## aluminum nitride (AlN), point defect Sb_N, charge +3, spin 3/2, about C3v symmetry, nucleus: N with 4 Al at 1.83 to 1.92 Å, 3.17 Å from the atom with the most spin, mean of 6 alike
DFT-HSE06 results
remark: the ground state is unsure
smallest-magnitude principal value of the ¹⁴N hyperfine tensor: 1.82 MHz
intermediate-magnitude principal value of the ¹⁴N hyperfine tensor: 1.84 MHz
largest-magnitude principal value of the ¹⁴N hyperfine tensor: 6.45 MHz
core polarisation term of the ¹⁴N isotropic HFCC: -1.42 MHz

## ZrSiO4 (I41/amd), La on Zr's site next to N on O's site, charge +1, spin 1/2, about C1 symmetry, nucleus: N with 1 O at 1.37 Å, 1 Si at 1.81 Å, 1 Zr at 2.26 Å and 1 La at 2.64 Å, part of the defect and with the most spin
DFT-HSE06 results
remark: a lower, rearranged state exists
smallest-magnitude principal value of the ¹⁴N hyperfine tensor: 0.69 MHz
intermediate-magnitude principal value of the ¹⁴N hyperfine tensor: 2.76 MHz
largest-magnitude principal value of the ¹⁴N hyperfine tensor: 112 MHz
core polarisation term of the ¹⁴N isotropic HFCC: -36.3 MHz

## h-boron nitride (P6_3/mmc), (Mg_B–H_i) defect complex, at the measured lattice, charge -1, spin 1/2, about Cs symmetry, nucleus: N with 3 B at 1.44 to 1.49 Å, 4.17 Å from the atom with the most spin, mean of 2 alike
DFT-HSE06 results
remark: this charge is never the stable one
smallest-magnitude principal value of the ¹⁴N hyperfine tensor: 0.61 MHz
intermediate-magnitude principal value of the ¹⁴N hyperfine tensor: 0.61 MHz
largest-magnitude principal value of the ¹⁴N hyperfine tensor: 1.03 MHz
core polarisation term of the ¹⁴N isotropic HFCC: -0.02 MHz

## gallium nitride (GaN), point defect W_Ga, charge +2, spin 1/2, about Cs symmetry, nucleus: N with 1 W at 1.93 Å and 3 Ga at 2.01 to 2.03 Å, 1.93 Å from the atom with the most spin
DFT-HSE06 results
smallest-magnitude principal value of the ¹⁴N hyperfine tensor: 1.82 MHz
intermediate-magnitude principal value of the ¹⁴N hyperfine tensor: -4.95 MHz
largest-magnitude principal value of the ¹⁴N hyperfine tensor: -5.34 MHz
core polarisation term of the ¹⁴N isotropic HFCC: -0.81 MHz

## cubic Y2O3 (Ia-3), Al on Y's site next to N on O's site, charge 0, spin 1/2, on the Y site with 6 O at a mean 2.28 Å, about C1 symmetry, nucleus: N with 1 Al at 1.95 Å and 3 Y at 2.46 to 2.56 Å, part of the defect and with the most spin
DFT-HSE06 results
smallest-magnitude principal value of the ¹⁴N hyperfine tensor: -17.6 MHz
intermediate-magnitude principal value of the ¹⁴N hyperfine tensor: -18.4 MHz
largest-magnitude principal value of the ¹⁴N hyperfine tensor: 92.7 MHz
core polarisation term of the ¹⁴N isotropic HFCC: -37.7 MHz

## monoclinic hafnium oxide (P2_1/c), (N_O–Y_Hf) defect complex, charge -1, spin 1/2, on the O site with 4 Hf at a mean 2.20 Å, about C1 symmetry, nucleus: N with 3 Hf at 2.15 to 2.22 Å and 1 Y at 2.45 Å, part of the defect and with the most spin
DFT-HSE06 results
remark: this charge is never the stable one
smallest-magnitude principal value of the ¹⁴N hyperfine tensor: -18.8 MHz
intermediate-magnitude principal value of the ¹⁴N hyperfine tensor: -19.4 MHz
largest-magnitude principal value of the ¹⁴N hyperfine tensor: 90.0 MHz
core polarisation term of the ¹⁴N isotropic HFCC: -36.7 MHz

## disilicon dinitride oxide (Si2N2O) (Cmc2_1), (N_O–N_O) defect complex, charge +1, spin 1/2, about Cs symmetry, nucleus: N with 3 Si at 1.71 to 1.74 Å, 3.66 Å from the atom with the most spin, mean of 2 alike
DFT-HSE06 results
smallest-magnitude principal value of the ¹⁴N hyperfine tensor: 2.40 MHz
intermediate-magnitude principal value of the ¹⁴N hyperfine tensor: 2.45 MHz
largest-magnitude principal value of the ¹⁴N hyperfine tensor: 4.33 MHz
core polarisation term of the ¹⁴N isotropic HFCC: -0.48 MHz

## β-silicon nitride, point defect Pd_Si, charge -3, spin 1/2, about C1 symmetry, nucleus: N with 2 Si at 1.63 to 1.65 Å and 1 Pd at 2.01 Å, 2.01 Å from the atom with the most spin
DFT-HSE06 results
smallest-magnitude principal value of the ¹⁴N hyperfine tensor: 5.38 MHz
intermediate-magnitude principal value of the ¹⁴N hyperfine tensor: 5.66 MHz
largest-magnitude principal value of the ¹⁴N hyperfine tensor: 11.9 MHz
core polarisation term of the ¹⁴N isotropic HFCC: -1.40 MHz

## magnesium oxide (MgO), (Li_Mg–N_O) defect complex, charge +1, spin 1/2, about C1 symmetry, nucleus: N with 1 O at 1.44 Å, 1 Li at 1.90 Å and 3 Mg at 2.01 to 2.32 Å, part of the defect and with the most spin
DFT-HSE06 results
remark: this charge is never the stable one
smallest-magnitude principal value of the ¹⁴N hyperfine tensor: -12.8 MHz
intermediate-magnitude principal value of the ¹⁴N hyperfine tensor: -14.1 MHz
largest-magnitude principal value of the ¹⁴N hyperfine tensor: 98.6 MHz
core polarisation term of the ¹⁴N isotropic HFCC: -36.5 MHz